* α-cristobalite SiO2(101) with 4.9 single silanols per nm², band of the O-H stretch of weakly hydrogen-bonded OH bonded to Si (the higher in wavenumber of 2 such; one mode per cell) at the reacting site before the step O-H* + Ir(MeCp)(chd) → O-Ir(chd)* + MeCpH (chd = 1,3-cyclohexadiene), 1.6 nm² cell: r2SCAN+rVV10 (remark: not checked against measurements) IR intensity per cell with the field normal to the surface 4.2 km/mol
* otherwise H-covered Si(001)-2×1, band of the symmetric Ge-H stretch of GeH2 bonded to two Ge (one mode per cell) at the reacting site after the step Ge2H6(g) → Ge2H5* + H* (at the two atoms of one dimer (bare Si and bare Ge)), 2.4 nm² cell: DFT (PBEsol) (remark: not checked against measurements; the product may have lower forms) IR intensity per cell with the field normal to the surface 13 km/mol
* OH-terminated α-Al<sub>2</sub>O<sub>3</sub>(0001) with 15.3 bridging OH nm⁻², band of the bend of OH bonded to two Al and Hf (mixed with the bend of OH bonded to two Al; the lower in wavenumber of 2 such; 2 modes per cell) at the reacting site before the step O-H* + (O)2HfCl2* → (O)3HfCl* + HCl (earlier: HfCl4 binds at O-H and loses Cl as HCl, then the grafted group loses Cl as HCl to another O-H), A<sub>cell</sub> = 1.4 nm²: r2SCAN+rVV10 (remark: not checked against measurements) IR intensity per cell with the field normal to the surface 14 km/mol
* 2×1-reconstructed (100) face of germanium with one hydrogen atom chemisorbed on every dimer atom, band of the skeletal bend at N bonded to two C and Hf (mixed with the skeletal bend at Hf bonded to Ge and three N; the higher in wavenumber of 2 such; one mode per cell) at the reacting site after the step Ge-H* + Hf(NEtMe)4 → Ge-Hf(NEtMe)3* + HNEtMe, A<sub>cell</sub> = 1.3 nm²: rev-vdW-DF2 (remark: not checked against measurements; the product may have lower forms) IR intensity per cell with the field normal to the surface 0.9 km/mol
* OH-terminated amorphous InGaZnO<sub>4</sub> (6.9 OH nm⁻²), band of the Zn-C stretch of CH2 bonded to C and Zn (mixed with the Ga-O stretch of O bonded to Ga, In and Zn; one mode per cell) at the reacting site before the step O-H* + O-ZnEt* → (O)2Zn* + C2H6 (earlier: ZnEt2 binds at O-H and loses Et as C2H6), A<sub>cell</sub> = 1.2 nm²: rev-vdW-DF2 (remark: not checked against measurements; one small patch, and a learned potential made the glass) IR intensity per cell with the field normal to the surface 6.4 km/mol
* pristine Ag(111), band of the rock of CH3 bonded to Si (mixed with the antisymmetric Si-C stretch of CH3 bonded to Si; the 2nd highest in wavenumber of 3 such; 2 modes per cell) at the reacting site after the step SiMe3(NMe2) → SiMe3* + NMe2*, A<sub>cell</sub> = 1.2 nm²: rev-vdW-DF2 (remark: not checked against measurements; the product may have lower forms) IR intensity per cell with the field normal to the surface 0.1 km/mol
* β-Si3N4(0001) with 6.0 NH2 and 6.0 NH per nm², band of the bend of NH bonded to Hf and Si (one mode per cell) at the reacting site before the step N-Hf(NH2)(NEtMe)2* + NH3 → N-Hf(NH2)2(NEtMe)* + HNEtMe (earlier: Hf(NEtMe)4 binds at N-H and loses NEtMe as HNEtMe, then NH3 replaces the grafted group's NEtMe with NH2, releasing HNEtMe), 1.5 nm² cell: r2SCAN+rVV10 (remark: not checked against measurements) IR intensity per cell with the field normal to the surface 130 km/mol
* Ru(0001), with a full layer of H in fcc hollows, band of the in-plane vibration of H bonded to three Ru (the lower in wavenumber of 2 such; 26 modes per cell), A<sub>cell</sub> = 1.0 nm²: r2SCAN+rVV10 (remark: not checked against measurements) IR intensity per cell with the field normal to the surface 0.1 km/mol
* pristine Mo(110), band of the umbrella of CH3 bonded to In (one mode per cell) at the reacting site after the step InMe3 → InMe2* + Me*, A<sub>cell</sub> = 1.1 nm²: DFT (PBEsol) (remark: not checked against measurements; the product may have lower forms) IR intensity per cell with the field normal to the surface 0.1 km/mol
* pristine Ir(111), band of the umbrella of CH3 bonded to C (one mode per cell) at the reacting site before the step Et* + H* → C2H6 (earlier: C2H6 dissociates at a bond to H), A<sub>cell</sub> = 1.0 nm²: r2SCAN+rVV10 (remark: not checked against measurements) IR intensity per cell with the field normal to the surface 0.2 km/mol
* hydroxylated (-111) surface of monoclinic HfO<sub>2</sub> with 2.3 terminal OH/nm² and 2.3 bridging OH/nm², band of the skeletal bend at CH bonded to two C and Hf (mixed with the bend of CH bonded to two C and Hf; skeletal bend at Hf bonded to 10 C, Cl and O; the higher in wavenumber of 2 such; 4 modes per cell) at the reacting site after the step O-H* + HfCp2Cl2 → O-Hf(C5H5)2Cl* + HCl, A<sub>cell</sub> = 1.3 nm²: DFT (PBEsol) (remark: not checked against measurements; the product may have lower forms) IR intensity per cell with the field normal to the surface 0.3 km/mol
* pristine W(110), band of the symmetric W-O stretch of O bonded to Mo and two W (mixed with the Mo-O stretch of O bonded to Mo and two W; one mode per cell) at the reacting site after the step MoO2Cl2 → MoO2Cl* + Cl*, A<sub>cell</sub> = 1.1 nm²: rev-vdW-DF2 (remark: not checked against measurements; the product may have lower forms) IR intensity per cell with the field normal to the surface 1.3 km/mol
* pristine Co(0001), band of the skeletal bend at C bonded to two C, Co and N (mixed with the Co-C stretch of C bonded to two C, Co and N; the highest in wavenumber of 3 such; one mode per cell) at the reacting site after the step aniline → NHPh* + H* (aniline dissociates at a bond to H), A<sub>cell</sub> = 0.8 nm²: rev-vdW-DF2 (remark: not checked against measurements; the product may have lower forms) IR intensity per cell with the field normal to the surface 5.7 km/mol